## monoclinic zirconium oxide, pair made of a nitrogen dopant on an oxygen site and a magnesium dopant on a zirconium site, charge 0, spin 1/2, on the O site with 3 Zr at a mean 2.09 Å, about C1 symmetry, nucleus: Zr with 6 O at 2.11 to 2.22 Å and 1 N at 2.24 Å, 2.24 Å from the atom with the most spin
PBEsol on HSE06 geometries results
⁹¹Zr quadrupole coupling constant C_Q: -21.2 MHz
∫(ρ↑ − ρ↓) dV over the atom's Voronoi cell: -0.003 electrons